Simulation summary

ωB97M-V//ωB97X-D3(BJ) gives gas-phase elimination of an atomic fluorine anion from SbOF3⁻ to leave SbOF2 (remark: not checked against measurements; unsure, as CCSD(T) disagrees) a fragmentation energy at 0 K of 3.14 eV. rev-vdW-DF2 gives CH2N* → HCN* + H* on the Al-terminated Al3Ta(110) surface (remark: not checked against measurements) a reaction energy at infinite separation of the adsorbed species of 0.99 eV. RPBE on rescaled r2SCAN geometries predicts that the V_C–H complex in molybdenum monocarbide (P-6m2, no. 187) (H coordinated by 6 Mo and 8 C, vacancy formation energy included, H referenced to H2 gas and removed C to elemental C) (remark: not checked against measurements) has a solution energy E_sol excluding zero-point energy of 2.03 eV and a heat of solution with the ZPE correction calculated in r2SCAN of 2.03 eV. r²SCAN predicts that Ru (P63/mmc) (in tension along [10-10], other stresses relaxed) has a minimum Ru–Ru distance at maximum stress among atoms that are neighbors in the unstrained crystal of 2.61 Å and a d_max(Ru–Ru) at peak stress over the neighbour pairs of the undeformed lattice of 3.00 Å. DD-r2SCAN gives the sulfur–tin complex (S_Si–Sn_Si) in silicon (net spin moment: 1 μB for charge +1, 0 μB for charge 0) a donor level (+/0) above Ev of 0.92 eV and a donor level (+/0) below Ec of 0.23 eV. r²SCAN gives a Ga atom (bonded to 4 O; 2.72 Å from the defect) at interstitial H (charge -1; as H on metal; nearest metals In at 1.7 Å, Ga at 2.7 Å, Zn at 3.0 Å, Zn at 3.3 Å and Ga at 3.5 Å) in amorphous InGaZnO4 of low density (5.24 g/cm³) (remark: not checked against measurements; a learned potential made the glass; usually not the lowest form at this charge; without the cell's charged background, about 0.2 eV higher per unit of positive charge; with the core hole its sign may differ) an initial-state chemical shift of the Ga 1s binding energy from its mean in the defect-free film of -0.09 eV and an initial-state Ga 1s core-level shift (CLS) from the same atom's binding energy in the pristine structure of 0.05 eV. ωB97X-D3(BJ) gives gaseous Co(OAc) (name: (acetato)cobalt) a zero-point energy correction of 1.394 eV, a lowest vibrational frequency in the harmonic approximation of 42 cm-1 and a highest harmonic vibrational frequency of 3190 cm-1. r²SCAN predicts that interstitial F segregated to the NiAl(110)/α-quartz SiO2(0001) interface with O termination of the SiO2 (most favorable segregation site, 1 solute per 1.74 nm², supercell with 15:8 surface cells, rotation angle 30°, in-plane strains in SiO2 of 2.9% and 0.8%) (remark: an idealized interface, with no sites tried inside the SiO2; the partner has distorted) has a shortest F-Al distance from the solute of 1.82 Å, a shortest F-O distance from the solute of 2.42 Å, a shortest F-Ni distance from the solute of 2.49 Å, a Bader charge of solute F of -0.95 e and a Voronoi volume of the F solute of 12.5 Å^3. optB88-vdW//rev-vdW-DF2 gives an adlayer of atomic Br on Al-terminated γ-TiAl(110) (A = 1.37 nm²) (remark: not checked against measurements; the surface itself rearranges) an adlayer formation energy per adsorbate at 4.4/nm², with gas-phase Br2 as the reference state of -1.96 eV, an adlayer formation energy per adsorbate at 5.8/nm², with gas-phase Br2 as the reference state of -1.97 eV and an adlayer formation energy per adsorbate at 7.3/nm², with gas-phase Br2 as the reference state of -1.96 eV. optB88-vdW//rev-vdW-DF2 gives Ti(N(CH3)2)3Cp adsorbed on Si-terminated C49-TiSi2(021) (axes a < c < b) (remark: the same calculation in rev-vdW-DF2 missed its lab check) an E_form vs. Ti(N(CH3)2)3Cp(g) of -1.35 eV and a reaction energy to form it from solid titanium and gaseous CH4, NH3 and H2 of 7.70 eV. r²SCAN predicts that slip by 1/2[1-10] on (110) in CdTe (F-43m) (remark: not checked against measurements) has a γus (normal and lateral relaxation) of 471 mJ/m² and a fraction of the full slip at which the generalized stacking fault energy peaks, also relaxed laterally of 0.5. r²SCAN gives an In atom (neighbours O at 2.08, 2.10, 2.13, 2.14 and 2.42 Å; nearest metal In at 3.16 Å; 3.72 Å from the defect) at interstitial H (charge +1; as a hydroxyl; nearest metals In at 2.6 Å, In at 2.6 Å, In at 3.0 Å, In at 3.1 Å and In at 3.2 Å) in amorphous InGaZnO_x (In/Ga/Zn molar ratio 10/1/1) (remark: not checked against measurements; a learned potential made the glass; includes a lasting rearrangement of the glass; without the cell's charged background, about 0.2 eV higher per unit of positive charge; with the core hole its sign may differ) an initial-state chemical shift of the In 1s binding energy from its mean in the defect-free film of 0.67 eV and an initial-state In 1s core-level shift (CLS) from the same atom's binding energy in the pristine structure of 0.40 eV.